Relaxed structures from a DFT study of these cases:
- an N vacancy with added 2 F near the interface of Si3N4 on the polar faces of GaN
- an N vacancy near the interface of Si3N4 on the polar faces of GaN

They can include metastable forms and reference structures, such as a clean host or a free molecule. Learned potentials proposed many of the starting structures, and made any amorphous part.

A periodic cell (F2Ga75H21N145Si50, charge +1), relaxed in r2SCAN:
293
Lattice="11.4786 0 0 -0.4415 11.4701 0 -0.2932 -0.2245 23.9293" pbc="T T T"
H 7.351 10.431 0.081
N 0.067 6.583 0.536
N 0.771 3.419 0.641
N 9.206 4.426 0.706
N 1.715 0.467 0.833
N 9.984 1.272 0.808
N 6.201 5.031 0.796
N 3.077 5.759 0.825
N 2.173 8.858 0.844
N 4.328 11.079 0.832
N 6.989 2.016 0.879
N 3.996 2.723 0.942
N 8.336 7.398 0.933
N 5.265 8.078 0.914
N 10.535 9.667 0.856
N 7.416 10.425 1.084
Ga 0.393 1.657 1.418
Ga 2.576 4.045 1.354
Ga 11.024 4.796 1.362
Ga 4.763 6.26 1.424
Ga 1.81 7.016 1.36
Ga 10.175 7.839 1.363
Ga 0.861 10.207 1.397
Ga 6.542 0.31 1.52
Ga 3.401 0.909 1.49
Ga 8.686 2.566 1.455
Ga 7.907 5.617 1.5
Ga 3.921 9.328 1.532
Ga 9.21 10.945 1.52
Ga 5.779 3.254 1.564
Ga 6.996 8.627 1.571
N 2.564 3.99 3.338
N 10.996 4.804 3.297
N 1.708 7.085 3.339
N 10.128 7.843 3.322
N 3.48 0.952 3.43
N 0.359 1.731 3.375
N 8.779 2.532 3.405
N 7.9 5.57 3.41
N 4.821 6.315 3.388
N 3.915 9.367 3.44
N 0.826 10.132 3.37
N 9.219 10.923 3.436
N 6.539 0.213 3.46
N 5.677 3.29 3.474
N 7.005 8.617 3.478
Ga 1.692 0.449 4.023
Ga 3.892 2.75 4.036
Ga 0.822 3.503 4.005
Ga 9.238 4.298 4.028
Ga 3.027 5.786 3.965
Ga -0.034 6.58 4
Ga 8.368 7.357 4.039
Ga 2.125 8.857 4.031
Ga 10.558 9.632 4.023
Ga 10.097 1.247 4.059
Ga 7.007 2.003 4.064
Ga 6.124 5.067 4.069
Ga 5.232 8.08 4.073
Ga 7.44 10.42 4.073
Ga 4.344 11.161 4.088
N 3.022 5.797 5.933
N -0.063 6.575 5.949
N 1.688 0.457 5.984
N 10.095 1.229 6.005
N 7.001 1.989 6.002
N 3.896 2.75 5.985
N 0.814 3.51 5.957
N 9.224 4.29 5.966
N 6.121 5.048 5.995
N 8.348 7.355 5.972
N 5.226 8.095 6.001
N 2.128 8.873 5.975
N 10.539 9.643 5.969
N 7.445 10.414 6.006
N 4.338 11.163 6.023
Ga 6.55 0.206 6.64
Ga 3.445 0.973 6.638
Ga 0.385 1.735 6.647
Ga 8.765 2.504 6.619
Ga 5.662 3.257 6.614
Ga 2.575 4.026 6.612
Ga 10.992 4.791 6.605
Ga 7.89 5.568 6.587
Ga 4.775 6.304 6.61
Ga 1.713 7.078 6.585
Ga 10.112 7.871 6.612
Ga 7 8.621 6.6
Ga 3.892 9.37 6.619
Ga 0.815 10.15 6.643
Ga 9.217 10.908 6.633
N 7.874 5.573 8.514
N 1.71 7.083 8.525
N 6.989 8.624 8.534
N 6.534 0.193 8.586
N 3.439 0.973 8.589
N 0.386 1.731 8.614
N 8.75 2.502 8.562
N 5.653 3.243 8.558
N 2.57 4.02 8.565
N 10.992 4.792 8.55
N 4.776 6.291 8.551
N 10.106 7.903 8.557
N 3.887 9.357 8.552
N 0.816 10.153 8.608
N 9.208 10.908 8.586
Ga 9.201 4.309 9.128
Ga -0.057 6.602 9.14
Ga 8.33 7.359 9.13
Ga 5.226 8.083 9.145
Ga 10.079 1.229 9.2
Ga 6.977 1.981 9.194
Ga 3.888 2.755 9.227
Ga 6.12 5.023 9.159
Ga 3.005 5.801 9.2
Ga 2.131 8.851 9.21
Ga 7.434 10.395 9.193
Ga 4.304 11.14 9.182
Ga 1.703 0.449 9.295
Ga 0.829 3.517 9.251
Ga 10.54 9.68 9.287
N 9.185 4.351 11.043
N 8.333 7.385 11.041
N 10.047 1.247 11.136
N 6.13 4.987 11.104
N 2.994 5.799 11.143
N -0.073 6.637 11.057
N 5.234 8.046 11.076
N 4.252 11.09 11.115
N 6.967 1.955 11.156
N 3.882 2.76 11.181
N 0.815 3.53 11.245
N 2.139 8.819 11.156
N 7.412 10.391 11.152
N 1.71 0.439 11.287
N 10.543 9.748 11.314
Ga 10.944 4.87 11.641
Ga 6.458 0.147 11.708
Ga 8.747 2.573 11.665
Ga 7.856 5.628 11.703
Ga 4.786 6.251 11.697
Ga 10.079 7.904 11.726
Ga 6.981 8.591 11.701
Ga 3.916 9.276 11.745
Ga 0.329 1.717 11.848
Ga 5.658 3.225 11.777
Ga 1.663 7.047 11.8
Ga 3.489 0.97 11.858
Ga 2.59 4.055 11.924
Ga 9.104 11.002 11.855
Ga 0.927 10.095 11.968
H 0.146 1.551 13.387
N 6.045 -0.057 13.53
H 3.856 1.172 13.462
N 8.852 2.976 13.507
N 10.762 5.194 13.572
N 8.052 5.787 13.62
N 5.005 6.092 13.59
N 9.978 7.818 13.625
N 6.963 8.29 13.594
N 1.384 7.11 13.725
N 4.059 8.648 13.731
N 2.94 4.27 13.797
N 8.953 -0.004 13.884
N 5.554 3.139 13.853
N 1.657 9.797 13.862
H -0.04 4.539 13.985
H 6.527 3.365 14.086
Si 9.107 4.575 14.058
Si 8.377 7.421 14.129
H 4.254 9.593 14.098
Si -0.237 6.828 14.236
Si 5.481 7.596 14.184
Si 4.548 4.645 14.344
H 0.435 2.722 14.376
Si 2.39 8.305 14.447
H 9.281 10.974 14.395
Si 5.508 1.301 14.512
Si 8.746 1.72 14.638
Si 6.904 11.16 14.6
N 0.547 3.397 15.139
Si 0.969 10.598 15.113
N 7.185 1.362 15.234
Si 2.169 3.905 15.262
N 1.568 0.807 15.379
N 10.717 10.624 15.378
N 10.067 1.852 15.749
N 9.172 4.327 15.729
N 8.427 7.837 15.845
N 4.598 0.441 15.88
N 3.346 2.741 15.866
N 5.648 7.639 15.902
N 6.545 10.167 15.925
Si -0.11 0.808 15.958
N -0.401 6.778 15.988
Si 10.586 3.454 16.122
N 4.697 4.84 16.081
N 2.767 8.034 16.156
Si 2.999 1.173 16.27
H 9.017 5.127 16.325
N 1.953 5.252 16.391
Si 6.991 8.574 16.423
Si 9.788 7.574 16.839
N 1.247 10.03 16.787
Si 4.33 7.93 16.896
Si 5.197 10.864 16.888
Si 4.537 3.351 16.961
Si -0.428 10.21 17.03
H 6.413 2.059 17.06
Si 0.507 5.765 17.125
Si 3.439 5.385 17.204
N 4.179 9.579 17.53
N -0.23 0.338 17.627
N 11.072 4.209 17.564
Si 2.447 9.191 17.559
N 5.68 2.376 17.702
H 6.848 6.062 17.845
N 10.27 8.971 17.797
N 2.556 1.304 17.944
N 6.707 0.117 18.145
N 9.434 6.494 18.105
N 4.029 6.703 18.105
N 7.009 8.754 18.139
H 1.836 0.66 18.246
N 3.504 3.992 18.208
N 0.655 6.819 18.541
Si 7.971 6.018 18.793
Si 7.238 10.372 18.813
Si 2.732 2.689 18.949
Si 10.33 0.674 18.997
Si 10.094 3.939 18.992
Si 5.834 1.31 19.144
N 9.739 2.253 19.158
N 8.856 10.745 19.221
N 8.41 4.461 19.335
Si 10.631 6.595 19.347
N 2.013 8.952 19.388
Si 9.967 9.413 19.44
H 8.838 2.196 19.63
Si 6.516 8.125 19.72
Si 4.285 6.274 19.813
N 4.971 -0.113 20.029
N 1.402 3.012 20.008
N 10.989 5.032 20.001
Si 1.62 7.301 19.95
N 3.986 2.265 20.064
N 5.472 4.934 20.137
N 7.584 6.91 20.241
N -0.138 0.404 20.335
N 6.507 2.491 20.346
N 2.572 5.876 20.292
N 4.907 7.905 20.278
N 10.005 7.945 20.295
N 6.657 9.753 20.328
Si 7.176 4.082 20.427
N -0.266 10.436 20.485
Si 1.152 4.643 20.593
Si 5.005 3.397 20.741
Si 1.829 10.185 20.663
N 2.243 0.416 20.831
Si 4.79 9.691 20.839
Si 3.887 0.789 20.924
Si 0.96 1.588 21.012
H -0.661 10.223 21.412
Si 8.778 7.406 21.459
H 0.053 8.094 21.536
N 0.721 7.329 21.577
N 3.154 9.842 21.768
Si 7.24 10.029 21.963
H 7.396 0.829 22.177
N 7.41 4.385 22.15
N 8.223 0.233 22.275
N 0.686 4.645 22.271
N 9.601 6.004 22.322
N 8.281 8.755 22.332
N 4.79 3.662 22.425
N 9.878 2.826 22.544
N 5.539 9.986 22.454
N 4.377 0.932 22.555
F 2.498 2.692 22.591
H 5.57 6.202 22.596
F 10.762 0.117 22.718
Si -0.129 6.13 22.665
Si 0.174 3.066 22.797
Si 8.957 4.358 22.858
Si 9.521 1.119 22.992
Si 5.921 4.819 22.976
Si 4.131 10.764 23.031
Si 3.967 2.421 23.208
H 7.988 7.315 23.85
H 5.005 7.926 23.825
H 1.958 8.643 23.753
H 10.113 9.478 23.772

A periodic cell (F2Ga75H21N145Si50, charge -1), relaxed in r2SCAN:
293
Lattice="11.4786 0 0 -0.4415 11.4701 0 -0.2932 -0.2245 23.9293" pbc="T T T"
H 7.424 10.453 0.055
N 0.066 6.602 0.542
N 10.083 1.272 0.63
N 0.798 3.472 0.682
N 9.212 4.423 0.705
N 6.22 5.035 0.802
N 2.194 8.864 0.844
N 4.33 11.088 0.822
N 1.746 0.477 0.863
N 7.007 2.007 0.864
N 3.101 5.773 0.855
N 8.354 7.396 0.947
N 5.293 8.091 0.915
N 10.567 9.647 0.867
N 4.015 2.729 0.963
N 7.455 10.439 1.061
Ga 8.768 2.507 1.296
Ga 1.815 7.023 1.345
Ga 0.384 1.664 1.355
Ga 2.594 4.056 1.364
Ga 11.022 4.812 1.36
Ga 4.793 6.271 1.419
Ga 10.188 7.842 1.365
Ga 0.877 10.217 1.389
Ga 9.268 11.011 1.419
Ga 6.56 0.302 1.476
Ga 3.426 0.92 1.497
Ga 5.812 3.25 1.548
Ga 7.929 5.609 1.495
Ga 3.942 9.339 1.52
Ga 7.033 8.646 1.554
N 8.809 2.522 3.337
N 11.01 4.816 3.306
N 1.723 7.093 3.342
N 10.145 7.848 3.334
N 6.558 0.211 3.437
N 3.506 0.959 3.444
N 0.382 1.741 3.358
N 2.589 4 3.356
N 7.918 5.573 3.415
N 4.844 6.324 3.395
N 3.934 9.371 3.437
N 0.849 10.137 3.375
N 9.245 10.936 3.387
N 5.703 3.294 3.469
N 7.027 8.626 3.471
Ga 1.706 0.462 4
Ga 10.117 1.253 4.018
Ga 7.048 2.003 4.015
Ga 3.92 2.757 4.031
Ga 0.838 3.506 3.989
Ga 9.252 4.279 3.993
Ga 3.047 5.798 3.956
Ga -0.02 6.587 4
Ga 8.386 7.36 4.03
Ga 2.143 8.864 4.024
Ga 10.569 9.649 3.996
Ga 7.476 10.434 4.037
Ga 6.146 5.068 4.061
Ga 5.256 8.091 4.064
Ga 4.371 11.165 4.079
N 3.04 5.805 5.937
N 1.706 0.462 5.979
N 10.113 1.232 5.988
N 7.024 1.99 5.979
N 3.917 2.755 5.989
N 0.832 3.515 5.955
N 9.239 4.287 5.953
N 6.138 5.051 5.996
N -0.046 6.58 5.957
N 8.364 7.358 5.974
N 5.245 8.102 6.002
N 2.147 8.877 5.977
N 10.554 9.65 5.959
N 7.467 10.419 5.99
N 4.36 11.165 6.023
Ga 6.574 0.211 6.624
Ga 3.462 0.976 6.629
Ga 0.4 1.739 6.633
Ga 8.784 2.503 6.603
Ga 5.687 3.255 6.602
Ga 2.592 4.031 6.605
Ga 11.005 4.792 6.595
Ga 7.91 5.566 6.577
Ga 4.794 6.308 6.606
Ga 1.73 7.084 6.586
Ga 10.128 7.88 6.605
Ga 7.019 8.63 6.591
Ga 3.909 9.375 6.617
Ga 0.83 10.156 6.63
Ga 9.235 10.915 6.619
N 11.005 4.793 8.549
N 7.89 5.573 8.513
N 1.726 7.09 8.533
N 7.003 8.63 8.534
N 6.553 0.197 8.582
N 3.455 0.974 8.587
N 0.399 1.733 8.609
N 8.767 2.503 8.557
N 5.672 3.244 8.555
N 2.585 4.024 8.566
N 4.792 6.293 8.554
N 10.12 7.907 8.558
N 3.899 9.361 8.558
N 0.828 10.154 8.603
N 9.223 10.911 8.583
Ga 9.216 4.308 9.131
Ga -0.045 6.604 9.141
Ga 8.344 7.361 9.126
Ga 5.239 8.086 9.146
Ga 10.095 1.23 9.201
Ga 6.997 1.984 9.195
Ga 3.904 2.756 9.225
Ga 0.842 3.518 9.25
Ga 6.135 5.023 9.159
Ga 3.018 5.804 9.204
Ga 2.141 8.859 9.222
Ga 7.451 10.401 9.197
Ga 4.322 11.144 9.185
Ga 1.717 0.448 9.29
Ga 10.555 9.683 9.289
N 8.342 7.383 11.039
N 10.061 1.244 11.141
N 9.198 4.346 11.051
N 6.141 4.986 11.11
N 3.002 5.802 11.149
N -0.062 6.637 11.059
N 5.24 8.047 11.079
N 4.272 11.094 11.12
N 6.986 1.96 11.162
N 3.895 2.76 11.18
N 0.827 3.529 11.247
N 2.144 8.831 11.176
N 7.425 10.396 11.163
N 1.719 0.432 11.273
N 10.554 9.747 11.322
Ga 6.471 0.155 11.724
Ga 8.767 2.568 11.685
Ga 10.958 4.87 11.654
Ga 7.869 5.627 11.713
Ga 4.795 6.25 11.707
Ga 10.088 7.902 11.733
Ga 6.991 8.589 11.704
Ga 5.667 3.221 11.785
Ga 1.671 7.052 11.816
Ga 3.926 9.282 11.755
Ga 3.49 0.968 11.871
Ga 0.348 1.712 11.856
Ga 2.602 4.054 11.932
Ga 9.12 11.001 11.875
Ga 0.93 10.103 12.008
H 0.198 1.514 13.39
H 3.77 1.132 13.453
N 8.903 2.957 13.531
N 6.078 -0.018 13.553
N 10.774 5.199 13.58
N 8.064 5.779 13.628
N 5.005 6.094 13.6
N 9.978 7.82 13.626
N 6.962 8.281 13.59
N 1.384 7.124 13.733
N 4.046 8.669 13.738
N 2.948 4.269 13.803
N 8.994 -0.015 13.919
N 5.567 3.13 13.87
N 1.584 9.812 13.935
H -0.032 4.538 14.002
H 6.539 3.37 14.098
Si 9.127 4.571 14.073
Si 8.379 7.422 14.145
H 4.249 9.605 14.124
Si 5.477 7.604 14.193
Si -0.236 6.836 14.257
H 0.451 2.666 14.42
Si 4.55 4.644 14.362
Si 2.371 8.326 14.479
H 9.306 10.967 14.465
Si 5.564 1.316 14.578
Si 6.934 11.163 14.626
Si 8.803 1.711 14.68
N 0.547 3.401 15.125
Si 0.905 10.591 15.224
N 7.234 1.366 15.276
Si 2.167 3.902 15.27
N 1.523 0.8 15.489
N 10.671 10.624 15.588
N 9.182 4.313 15.738
N 10.096 1.833 15.823
N 8.432 7.853 15.847
N 4.623 0.448 15.906
N 3.345 2.729 15.863
N 5.654 7.643 15.9
N 6.56 10.166 15.937
N -0.405 6.787 15.998
Si 10.607 3.451 16.142
N 4.695 4.824 16.092
Si -0.123 0.787 16.196
N 2.771 8.036 16.166
Si 2.995 1.171 16.309
H 9.04 5.108 16.348
N 1.944 5.255 16.39
Si 6.998 8.572 16.445
Si 9.78 7.578 16.873
Si 4.336 7.923 16.902
N 1.262 10.021 16.87
Si 5.226 10.854 16.926
Si 4.517 3.337 16.988
H 6.382 2.031 17.09
Si 0.49 5.758 17.142
Si 3.429 5.382 17.212
Si -0.401 10.19 17.233
N 4.204 9.569 17.532
N 11.069 4.223 17.569
Si 2.469 9.17 17.619
N 5.655 2.349 17.734
H 6.782 6.053 17.803
N -0.194 0.313 17.891
N 10.274 8.91 17.885
N 2.57 1.333 17.971
N 9.371 6.437 18.064
N 4.032 6.694 18.101
N 6.751 0.099 18.188
N 3.48 3.99 18.208
N 7.004 8.737 18.152
H 1.92 0.645 18.328
H 8.652 2.231 18.255
N 0.584 6.755 18.581
N 9.511 2.228 18.798
Si 7.891 6.008 18.767
Si 7.283 10.336 18.871
Si 2.689 2.717 18.988
Si 10.003 3.888 18.963
Si 10.214 0.721 19.212
Si 5.832 1.269 19.184
N 8.326 4.447 19.29
Si 10.538 6.506 19.357
N 2.067 8.887 19.357
N 8.895 10.66 19.363
Si 10.05 9.307 19.58
Si 6.445 8.105 19.732
Si 4.24 6.261 19.829
Si 1.576 7.291 19.949
N 4.881 -0.071 20
N 1.339 3.056 20.001
N 10.886 4.949 20.021
N 3.864 2.298 20.152
N 5.412 4.908 20.154
N 7.473 6.856 20.228
N 2.529 5.87 20.275
N 9.87 7.78 20.295
N 4.838 7.901 20.289
N 6.576 9.734 20.323
N 6.439 2.467 20.364
Si 7.146 4.035 20.426
N -0.094 9.952 20.487
Si 1.089 4.66 20.593
Si 1.63 10.143 20.618
N 2.034 0.427 20.738
N 10.761 1.051 20.788
Si 4.957 3.375 20.77
Si 4.703 9.715 20.817
Si 3.707 0.764 20.899
H -0.495 10.759 20.976
Si 0.827 1.693 21.056
Si 8.68 7.336 21.464
H 0.09 8.174 21.534
N 0.674 7.338 21.56
N 3.062 9.911 21.706
Si 7.186 10.006 21.945
N 7.414 4.36 22.141
N 8.279 0.168 22.188
H 7.489 0.814 22.232
N 0.689 4.719 22.284
N 8.136 8.666 22.335
N 9.558 5.999 22.358
N 5.465 10.031 22.427
N 4.198 0.929 22.542
Si 9.806 1.012 22.463
N 9.93 2.91 22.52
N 4.82 3.639 22.462
H 5.582 6.189 22.602
F 2.486 2.856 22.655
Si -0.167 6.172 22.65
Si 0.187 3.15 22.842
Si 8.972 4.344 22.845
F 10.369 11.202 22.79
Si 5.942 4.805 22.975
Si 4.049 10.783 23.002
Si 3.93 2.437 23.215
H 5.034 7.942 23.825
H 1.965 8.655 23.751
H 10.205 9.481 23.779
H 8.009 7.331 23.862

A periodic cell (F2Ga75H21N145Si50, net moment 1 μB), relaxed in r2SCAN:
293
Lattice="11.4786 0 0 -0.4415 11.4701 0 -0.2932 -0.2245 23.9293" pbc="T T T"
H 7.528 10.315 0.043
N 0.064 6.596 0.534
N 0.775 3.446 0.658
N 9.212 4.424 0.683
N 7.003 2.006 0.846
N 6.216 5.032 0.794
N 3.094 5.767 0.833
N 2.191 8.862 0.838
N 4.343 11.083 0.803
N 1.761 0.47 0.856
N 8.355 7.399 0.937
N 5.288 8.083 0.906
N 10.569 9.662 0.851
N 4.005 2.724 0.951
N 7.471 10.413 1.045
N 10.096 1.267 1.183
Ga 1.816 7.02 1.343
Ga 6.579 0.286 1.449
Ga 8.71 2.563 1.354
Ga 2.592 4.056 1.358
Ga 11.022 4.808 1.357
Ga 4.784 6.263 1.417
Ga 10.195 7.84 1.357
Ga 0.886 10.214 1.399
Ga 3.445 0.907 1.496
Ga 0.475 1.676 1.455
Ga 5.798 3.245 1.54
Ga 7.923 5.613 1.49
Ga 3.943 9.336 1.512
Ga 7.019 8.627 1.567
Ga 9.254 10.911 1.55
N 2.589 3.994 3.345
N 11.013 4.803 3.299
N 1.726 7.085 3.335
N 10.149 7.841 3.323
N 6.571 0.196 3.416
N 3.516 0.948 3.44
N 0.416 1.737 3.425
N 8.798 2.527 3.376
N 7.921 5.567 3.405
N 4.843 6.313 3.386
N 3.938 9.364 3.427
N 0.85 10.131 3.378
N 5.702 3.283 3.459
N 7.024 8.612 3.475
N 9.243 10.895 3.473
Ga 1.731 0.443 4.038
Ga 10.124 1.245 4.037
Ga 7.035 1.988 4.029
Ga 3.92 2.749 4.031
Ga 0.849 3.514 4.018
Ga 9.256 4.286 4.012
Ga 3.049 5.79 3.958
Ga -0.015 6.577 3.997
Ga 8.39 7.352 4.033
Ga 2.15 8.854 4.024
Ga 10.588 9.62 4.038
Ga 6.146 5.058 4.057
Ga 5.252 8.078 4.065
Ga 7.46 10.413 4.073
Ga 4.383 11.156 4.074
N 3.043 5.796 5.932
N 1.717 0.449 5.998
N 10.118 1.225 5.998
N 7.023 1.98 5.982
N 3.918 2.747 5.984
N 0.837 3.513 5.97
N 9.244 4.283 5.959
N 6.142 5.043 5.988
N -0.043 6.572 5.95
N 8.369 7.351 5.971
N 5.247 8.092 5.998
N 2.152 8.868 5.973
N 10.566 9.636 5.982
N 7.464 10.409 6.009
N 4.366 11.157 6.015
Ga 6.573 0.203 6.637
Ga 3.473 0.968 6.636
Ga 0.407 1.731 6.642
Ga 8.786 2.496 6.607
Ga 5.688 3.249 6.604
Ga 2.599 4.025 6.613
Ga 11.009 4.788 6.606
Ga 7.911 5.561 6.579
Ga 4.797 6.3 6.604
Ga 1.734 7.075 6.584
Ga 10.132 7.865 6.616
Ga 7.02 8.616 6.598
Ga 3.914 9.367 6.616
Ga 0.841 10.143 6.649
Ga 9.239 10.905 6.627
N 7.893 5.567 8.51
N 4.795 6.286 8.548
N 1.729 7.082 8.527
N 7.007 8.621 8.534
N 6.555 0.19 8.586
N 3.462 0.968 8.588
N 0.405 1.726 8.612
N 8.77 2.497 8.555
N 5.675 3.238 8.551
N 2.59 4.016 8.567
N 11.009 4.788 8.552
N 10.124 7.898 8.561
N 3.904 9.354 8.552
N 0.835 10.146 8.612
N 9.227 10.904 8.584
Ga 9.218 4.302 9.128
Ga -0.039 6.597 9.142
Ga 8.347 7.353 9.128
Ga 5.242 8.079 9.143
Ga 10.099 1.224 9.199
Ga 6.999 1.978 9.194
Ga 3.91 2.751 9.226
Ga 6.138 5.017 9.156
Ga 3.023 5.798 9.2
Ga 2.149 8.849 9.22
Ga 7.455 10.392 9.195
Ga 4.325 11.136 9.186
Ga 1.723 0.443 9.294
Ga 0.847 3.512 9.251
Ga 10.559 9.676 9.29
N 9.201 4.344 11.045
N 8.347 7.378 11.037
N 10.065 1.239 11.136
N 6.145 4.981 11.103
N 3.007 5.797 11.142
N -0.057 6.632 11.057
N 5.245 8.042 11.073
N 4.273 11.087 11.118
N 6.988 1.954 11.156
N 3.9 2.756 11.178
N 0.83 3.525 11.245
N 2.151 8.82 11.167
N 7.429 10.389 11.156
N 1.726 0.43 11.278
N 10.559 9.742 11.316
Ga 10.96 4.865 11.648
Ga 6.475 0.148 11.713
Ga 8.769 2.564 11.672
Ga 7.871 5.623 11.706
Ga 4.8 6.246 11.696
Ga 10.094 7.898 11.726
Ga 6.995 8.585 11.698
Ga 3.93 9.274 11.75
Ga 5.673 3.218 11.779
Ga 1.677 7.044 11.809
Ga 3.499 0.964 11.868
Ga 0.35 1.708 11.851
Ga 2.605 4.05 11.923
Ga 9.123 10.996 11.865
Ga 0.938 10.095 11.992
H 0.187 1.52 13.386
N 6.076 -0.032 13.539
H 3.815 1.146 13.455
N 8.895 2.958 13.515
N 10.774 5.194 13.574
N 8.066 5.779 13.622
N 5.013 6.089 13.587
N 9.985 7.817 13.618
N 6.968 8.281 13.584
N 1.39 7.113 13.727
N 4.057 8.658 13.729
N 2.951 4.27 13.793
N 8.989 -0.018 13.901
N 5.571 3.131 13.86
N 1.616 9.801 13.903
H -0.029 4.535 13.992
H 6.543 3.368 14.091
Si 9.125 4.567 14.061
Si 8.385 7.42 14.131
H 4.256 9.596 14.111
Si -0.232 6.83 14.245
Si 5.484 7.597 14.18
Si 4.555 4.643 14.347
H 0.456 2.678 14.394
H 9.305 10.962 14.437
Si 5.553 1.31 14.547
Si 2.384 8.313 14.462
Si 6.932 11.159 14.609
Si 8.795 1.707 14.656
N 0.554 3.394 15.119
Si 0.939 10.588 15.181
N 7.228 1.362 15.256
Si 2.172 3.904 15.257
N 1.549 0.798 15.437
N 10.698 10.615 15.519
N 9.178 4.304 15.727
N 10.101 1.827 15.785
N 8.438 7.855 15.834
N 4.622 0.447 15.89
N 3.353 2.736 15.852
N 5.656 7.637 15.889
N 6.559 10.165 15.924
N -0.402 6.784 15.988
Si -0.101 0.786 16.105
Si 10.607 3.444 16.121
N 4.7 4.833 16.078
N 2.775 8.031 16.156
Si 3.005 1.174 16.284
H 9.04 5.105 16.331
N 1.945 5.253 16.382
Si 6.999 8.57 16.422
N 1.276 10.03 16.837
Si 9.785 7.579 16.854
Si 4.34 7.925 16.89
Si 5.22 10.856 16.902
Si 4.527 3.347 16.969
H 6.377 2.026 17.059
Si 0.491 5.756 17.127
Si 3.434 5.39 17.194
Si -0.391 10.187 17.165
N 11.064 4.223 17.55
N 4.204 9.57 17.524
Si 2.47 9.172 17.596
N 5.665 2.359 17.713
N -0.178 0.319 17.802
H 6.766 6.081 17.811
N 2.568 1.341 17.945
N 10.294 8.919 17.858
N 9.366 6.446 18.053
N 4.029 6.7 18.093
N 7.004 8.735 18.13
N 6.748 0.108 18.16
H 8.607 2.266 18.187
N 3.494 4.001 18.194
H 1.935 0.643 18.308
N 0.58 6.747 18.574
N 9.465 2.24 18.729
Si 7.886 6.035 18.761
Si 7.278 10.339 18.824
Si 9.978 3.907 18.921
Si 10.197 0.725 19.043
Si 2.695 2.729 18.954
Si 5.836 1.28 19.156
N 8.307 4.465 19.278
Si 10.531 6.509 19.342
N 2.042 8.898 19.344
N 8.897 10.675 19.295
Si 10.058 9.323 19.549
Si 6.436 8.119 19.708
Si 4.231 6.273 19.817
Si 1.567 7.294 19.936
N 4.878 -0.055 19.976
N 1.341 3.075 19.965
N 10.862 4.946 20.006
N 3.847 2.31 20.142
N 5.404 4.92 20.149
N 7.471 6.884 20.23
N 2.522 5.877 20.271
N 9.876 7.798 20.269
N 4.832 7.917 20.274
N 6.569 9.753 20.281
N 6.428 2.482 20.352
Si 7.112 4.068 20.401
N -0.113 9.964 20.519
N 10.782 1.068 20.617
Si 1.074 4.67 20.573
Si 1.624 10.146 20.608
N 2.027 0.435 20.715
Si 4.94 3.382 20.761
Si 4.7 9.735 20.787
Si 3.705 0.773 20.879
Si 0.849 1.718 20.993
H -0.502 10.793 20.968
Si 8.683 7.39 21.445
H 0.076 8.168 21.528
N 0.663 7.334 21.552
N 3.064 9.926 21.687
Si 7.177 10.071 21.882
N 8.226 0.297 21.997
H 7.409 0.911 21.996
Si 9.705 1.206 21.978
N 7.386 4.381 22.124
N 0.652 4.703 22.267
N 8.178 8.768 22.291
N 9.54 6.028 22.351
N 5.477 10.07 22.394
N 4.189 0.938 22.525
N 9.866 2.9 22.487
N 4.792 3.649 22.451
Si -0.178 6.172 22.643
H 5.551 6.199 22.602
F 2.454 2.84 22.651
Si 0.177 3.124 22.819
Si 8.936 4.379 22.823
F 10.614 0.302 22.98
Si 5.916 4.815 22.967
Si 4.052 10.794 22.984
Si 3.911 2.439 23.202
H 1.957 8.654 23.745
H 5.034 7.927 23.816
H 10.164 9.506 23.766
H 8.007 7.31 23.853
